Calculated properties

When Cs2CdGeTe4 in I-42m is calculated with PET-MAD-S 1.6 (machine-learned potential), the isotropic shear modulus μ (Hill approximation) is 8.70 GPa, the Hill-averaged Young's modulus is 22.34 GPa, the elastic modulus C11 is 27.75 GPa, the elastic modulus C12 is 10.82 GPa, the elastic modulus C13 is 7.24 GPa and the elastic modulus C33 is 53.19 GPa.
When Ba4N2HBr in R-3m is calculated with PET-OMAD-S (machine-learned potential), the isotropic shear modulus μ (Hill approximation) is 18.31 GPa, the Hill-averaged Young's modulus is 46.55 GPa, the elastic modulus C11 is 62.60 GPa, the elastic modulus C12 is 22.16 GPa, the elastic modulus C13 is 20.94 GPa and the elastic modulus C33 is 52.76 GPa.
When Ag2SnTe3 in Cc is calculated with MACE-MPA-0 (machine-learned potential), the isotropic shear modulus μ (Hill approximation) is 8.52 GPa, the Hill-averaged Young's modulus is 23.53 GPa and the ν_H is 0.380.
When CuAl5 in Pmmm is calculated with MACE-MPA-0 (machine-learned potential), the isotropic shear modulus μ (Hill approximation) is 21.68 GPa, the Hill-averaged Young's modulus is 59.94 GPa, the ν_H is 0.382, the aggregate compressional wave velocity V_P is 5.673 km s⁻¹, the polycrystalline transverse sound velocity is 2.478 km s⁻¹ and the Debye temperature from elastic wave velocities is 333.7 K.
We ran PET-OMat-S (machine-learned potential) on Mg3Ga2Al in Ibam and found that its isotropic shear modulus μ (Hill approximation) is 18.26 GPa, its Hill-averaged Young's modulus is 48.75 GPa, its ν_H is 0.335, its aggregate compressional wave velocity V_P is 4.743 km s⁻¹, its polycrystalline transverse sound velocity is 2.363 km s⁻¹ and its Debye temperature from elastic wave velocities is 289.6 K.
When Na4InBr5 in I4/m is calculated with SevenNet-l3i5 (machine-learned potential), the isotropic shear modulus μ (Hill approximation) is 8.13 GPa, the Hill-averaged Young's modulus is 21.07 GPa, the elastic modulus C11 is 31.83 GPa, the elastic modulus C12 is 13.01 GPa, the elastic modulus C13 is 9.16 GPa and the elastic modulus C33 is 28.94 GPa.
When Cu4Al3 in R-3 is calculated with PET-OMat-S (machine-learned potential), the isotropic shear modulus μ (Hill approximation) is 26.01 GPa, the Hill-averaged Young's modulus is 72.84 GPa, the elastic modulus C11 is 203.4 GPa, the elastic modulus C12 is 92.98 GPa, the elastic modulus C13 is 67.35 GPa and the elastic modulus C33 is 232.8 GPa.
We ran PET-OMat-S (machine-learned potential) on Hf2Se3 in R-3 and found that its isotropic shear modulus μ (Hill approximation) is 33.29 GPa, its Hill-averaged Young's modulus is 85.46 GPa, its elastic modulus C11 is 100.3 GPa, its elastic modulus C12 is 37.93 GPa, its elastic modulus C13 is 55.30 GPa and its elastic modulus C33 is 95.44 GPa.
When PbI2 in Cmc21 is calculated with rVV10, the isotropic shear modulus μ (Hill approximation) is 7.05 GPa, the Hill-averaged Young's modulus is 18.51 GPa and the ν_H is 0.313. As measured, PbI2 (CdI2 type, P-3m1) has a shear modulus of 6.59 GPa (298 K, Hill average from single-crystal constants, Brillouin scattering) and a Poisson's ratio of 0.313 (298 K, Hill average from single-crystal constants, Brillouin scattering).
When Cd2SnSiP4 in Ama2 is calculated with PET-MAD-S 1.6 (machine-learned potential), the isotropic shear modulus μ (Hill approximation) is 30.85 GPa, the Hill-averaged Young's modulus is 80.10 GPa, the maximum phonon frequency at Γ (simulation cell) is 512.8 1/cm, the ν_H is 0.298, the aggregate compressional wave velocity V_P is 4.942 km s⁻¹ and the polycrystalline transverse sound velocity is 2.651 km s⁻¹.
When RbKCdO2 in I4mm is calculated with SevenNet-l3i5 (machine-learned potential), the isotropic shear modulus μ (Hill approximation) is 12.34 GPa, the Hill-averaged Young's modulus is 31.57 GPa, the elastic modulus C11 is 30.98 GPa, the elastic modulus C12 is 10.77 GPa, the elastic modulus C13 is 18.23 GPa and the elastic modulus C33 is 84.67 GPa.
When RhPd2In6 in P-3m1 is calculated with PET-MAD-S 1.6 (machine-learned potential), the isotropic shear modulus μ (Hill approximation) is 19.24 GPa, the Hill-averaged Young's modulus is 53.81 GPa, the elastic modulus C11 is 114.5 GPa, the elastic modulus C12 is 75.20 GPa, the elastic modulus C13 is 75.92 GPa and the elastic modulus C33 is 112.5 GPa.
We ran PET-MAD-S 1.6 (machine-learned potential) on Ti6RhCu in I4/mmm and found that its isotropic shear modulus μ (Hill approximation) is 48.82 GPa, its Hill-averaged Young's modulus is 128.9 GPa, its elastic modulus C11 is 180.4 GPa, its elastic modulus C12 is 89.44 GPa, its elastic modulus C13 is 104.0 GPa and its elastic modulus C33 is 129.8 GPa.
When Ti2Ir in I4/mmm is calculated with PET-OMat-S (machine-learned potential), the isotropic shear modulus μ (Hill approximation) is 88.33 GPa, the Hill-averaged Young's modulus is 226.4 GPa, the elastic modulus C11 is 255.7 GPa, the elastic modulus C12 is 145.7 GPa, the elastic modulus C13 is 125.8 GPa and the elastic modulus C33 is 251.2 GPa.
We ran PET-OMAD-S (machine-learned potential) on In3Ga2P4Sb in R3m and found that its isotropic shear modulus μ (Hill approximation) is 26.26 GPa, its Hill-averaged Young's modulus is 68.96 GPa, its elastic modulus C11 is 96.50 GPa, its elastic modulus C12 is 43.85 GPa, its elastic modulus C13 is 37.46 GPa and its elastic modulus C33 is 123.6 GPa.
We ran PET-OMat-S (machine-learned potential) on Nb2V3Ru3 in Cmmm and found that its isotropic shear modulus μ (Hill approximation) is 91.46 GPa, its Hill-averaged Young's modulus is 241.3 GPa, its maximum phonon frequency at Γ (simulation cell) is 285.8 1/cm, its mixing energy relative to V5Ru3 and Nb5Ru3 in the Cmmm structure is 43.86 meV per atom, its ν_H is 0.319 and its aggregate compressional wave velocity V_P is 6.188 km s⁻¹.
We ran MACE-MPA-0 (machine-learned potential) on Mg2GaAlIn2O8 in Cm and found that its isotropic shear modulus μ (Hill approximation) is 70.04 GPa, its Hill-averaged Young's modulus is 181.6 GPa, its maximum phonon frequency at Γ (simulation cell) is 640.7 1/cm, its mixing energy relative to Mg2GaAl3O8 and Mg2GaIn3O8 in the R3m structure is 40.18 meV per atom, its ν_H is 0.296 and its aggregate compressional wave velocity V_P is 6.862 km s⁻¹.
We ran PET-OMat-S (machine-learned potential) on YbPd2Pt in P4/mmm and found that its isotropic shear modulus μ (Hill approximation) is 61.81 GPa, its Hill-averaged Young's modulus is 162.5 GPa, its mixing energy relative to YbPt3 and YbPd3 in the Pm-3m structure is -8.644 meV per atom, its ν_H is 0.314, its aggregate compressional wave velocity V_P is 4.016 km s⁻¹ and its polycrystalline transverse sound velocity is 2.090 km s⁻¹.
When Ca2V2O7 in C2/m is calculated with HSE06, the isotropic shear modulus μ (Hill approximation) is 33.50 GPa, the Hill-averaged Young's modulus is 87.92 GPa, the ν_H is 0.312, the aggregate compressional wave velocity V_P is 6.393 km s⁻¹, the polycrystalline transverse sound velocity is 3.340 km s⁻¹ and the Debye temperature from elastic wave velocities is 453.3 K.
When TaAu4 in I4/mmm is calculated with PET-MAD-S 1.6 (machine-learned potential), the isotropic shear modulus μ (Hill approximation) is 34.24 GPa, the Hill-averaged Young's modulus is 94.67 GPa, the elastic modulus C11 is 189.8 GPa, the elastic modulus C12 is 114.3 GPa, the elastic modulus C13 is 110.4 GPa and the elastic modulus C33 is 163.1 GPa.
We ran PBEsol on In2CS in P-4m2 and found that its isotropic shear modulus μ (Hill approximation) is 37.07 GPa, its Hill-averaged Young's modulus is 97.23 GPa, its elastic modulus C11 is 157.8 GPa, its elastic modulus C12 is 31.67 GPa, its elastic modulus C13 is 67.11 GPa and its elastic modulus C33 is 126.0 GPa.
When Cs2K2Ta3BiO12 in Fmmm is calculated with MACE-MPA-0 (machine-learned potential), the isotropic shear modulus μ (Hill approximation) is 91.85 GPa, the Hill-averaged Young's modulus is 218.2 GPa, the maximum phonon frequency at Γ (simulation cell) is 742.0 1/cm, the ν_H is 0.188, the aggregate compressional wave velocity V_P is 5.661 km s⁻¹ and the polycrystalline transverse sound velocity is 3.510 km s⁻¹.
We ran SevenNet-0 (machine-learned potential) on Ta2Mo3Fe in R-3m and found that its isotropic shear modulus μ (Hill approximation) is 34.25 GPa, its Hill-averaged Young's modulus is 97.17 GPa, its elastic modulus C11 is 256.2 GPa, its elastic modulus C12 is 187.6 GPa, its elastic modulus C13 is 168.1 GPa and its elastic modulus C33 is 233.9 GPa.
When Rh2Co3 in R-3m is calculated with SevenNet-l3i5 (machine-learned potential), the isotropic shear modulus μ (Hill approximation) is 91.14 GPa, the Hill-averaged Young's modulus is 240.1 GPa, the elastic modulus C11 is 376.9 GPa, the elastic modulus C12 is 166.5 GPa, the elastic modulus C13 is 119.0 GPa and the elastic modulus C33 is 404.6 GPa.
We ran PBEsol on Pb2Sn2S3Se in R-3m and found that its isotropic shear modulus μ (Hill approximation) is 32.77 GPa, its Hill-averaged Young's modulus is 82.94 GPa, its elastic modulus C11 is 100.2 GPa, its elastic modulus C12 is 30.44 GPa, its elastic modulus C13 is 46.02 GPa and its elastic modulus C33 is 85.37 GPa.
When Ga5NPAs3 in Cm is calculated with PET-OMat-S+D3(BJ) (machine-learned potential), the isotropic shear modulus μ (Hill approximation) is 49.51 GPa, the Hill-averaged Young's modulus is 123.1 GPa, the ν_H is 0.243, the calculated Vickers hardness (empirical relation) is 7.476 GPa, the aggregate compressional wave velocity V_P is 5.276 km s⁻¹ and the polycrystalline transverse sound velocity is 3.073 km s⁻¹.
When RuFeP4 in P2/m is calculated with SevenNet-0 (machine-learned potential), the isotropic shear modulus μ (Hill approximation) is 45.84 GPa, the Hill-averaged Young's modulus is 125.8 GPa, the ν_H is 0.372, the aggregate compressional wave velocity V_P is 6.318 km s⁻¹, the polycrystalline transverse sound velocity is 2.852 km s⁻¹ and the Debye temperature from elastic wave velocities is 399.3 K.
When FeCo3Ni3 in P63/m is calculated with MACE-MPA-0 (machine-learned potential), the isotropic shear modulus μ (Hill approximation) is 91.84 GPa, the Hill-averaged Young's modulus is 238.6 GPa, the elastic modulus C11 is 331.6 GPa, the elastic modulus C12 is 143.6 GPa, the elastic modulus C13 is 111.1 GPa and the elastic modulus C33 is 387.1 GPa.
When Ba2SrAlO in P4/mmm is calculated with MACE-MPA-0 (machine-learned potential), the isotropic shear modulus μ (Hill approximation) is 23.88 GPa, the Hill-averaged Young's modulus is 58.42 GPa, the maximum phonon frequency at Γ (simulation cell) is 205.3 1/cm, the ν_H is 0.223, the aggregate compressional wave velocity V_P is 3.952 km s⁻¹ and the polycrystalline transverse sound velocity is 2.359 km s⁻¹.
We ran r²SCAN on MgVO3 in Cmcm and found that its isotropic shear modulus μ (Hill approximation) is 36.28 GPa, its Hill-averaged Young's modulus is 99.06 GPa, its largest on-site spin moment is 1.025 μB, its ν_H is 0.365, its aggregate compressional wave velocity V_P is 7.607 km s⁻¹ and its polycrystalline transverse sound velocity is 3.505 km s⁻¹.
When PtCu5Ni in P1 is calculated with PET-OMat-S (machine-learned potential), the isotropic shear modulus μ (Hill approximation) is 55.44 GPa, the Hill-averaged Young's modulus is 149.5 GPa, the maximum phonon frequency at Γ (simulation cell) is 230.6 1/cm, the mixing energy relative to PtNi6 and PtCu6 in the R-3 structure is 5.321 meV per atom, the ν_H is 0.349 and the aggregate compressional wave velocity V_P is 4.644 km s⁻¹.
When HfZr2PtAuNiAl3 in Imm2 is calculated with SevenNet-l3i5 (machine-learned potential), the isotropic shear modulus μ (Hill approximation) is 25.83 GPa, the Hill-averaged Young's modulus is 72.74 GPa, the maximum phonon frequency at Γ (simulation cell) is 300.0 1/cm, the mixing energy relative to HfZr2Pt2NiAl3 and HfZr2Au2NiAl3 in the Amm2 structure is 5.185 meV per atom, the ν_H is 0.408 and the aggregate compressional wave velocity V_P is 4.221 km s⁻¹.